At the DFT-LDA level, Ga2InN2Sb (Cm) shows an E_form of -0.2 eV per atom. At the RPA@r2SCAN level, Sr2SCl2 (R-3m) shows an E_form of -2.7 eV per atom. At the DFT (PBEsol) level, Lu3Y2GaN6 (P-6m2) shows an E_form of -1.4 eV per atom. At the MACE-MPA-0 (machine-learned potential) level, Sr2NiCu (Amm2) shows an E_form of 0.0 eV per atom. According to r2SCAN-L, C15 TaV2 has an E_form of -0.1 eV per atom. According to MACE-MPA-0 (machine-learned potential), Ti2Bi5S12 (C2/m) has an E_form of -0.6 eV per atom. According to DFT-LDA, Y2ScInN4 (I4/mmm) (remark: doubtful: it includes the strain energy of another functional's geometry) has an E_form of -1.5 eV per atom. At the MACE-MPA-0 (machine-learned potential) level, InGa5B2P8 (R3m) shows an E_form of -0.2 eV per atom. At the HSE06 hybrid DFT level, MgMnCo2 (P4/mmm) (remark: doubtful: it relaxed to a cell whose proportions differ from the given one's by over 8%) shows an E_form of 0.0 eV per atom. According to rev-vdW-DF2, Au2Ga2Se3Te (C2) has an E_form of -0.3 eV per atom. According to DFT-LDA, ScAgSe2 (P3m1) has an E_form of -1.1 eV per atom. According to PET-MAD-S 1.6 (machine-learned potential), HfTiIr6 (Fm-3m) has an E_form of -0.8 eV per atom. At the DFT-LDA level, PtMoTe4 (P-6m2) shows an E_form of -0.2 eV per atom. According to LAK, RuPt2 (P-3m1) has an E_form of 0.0 eV per atom. According to HSE06 hybrid DFT, Pd9MgZn2 (P-3m1) has an E_form of -0.5 eV per atom. At the MS2 level, MoSi (Pm-3m) shows an E_form of 0.0 eV per atom.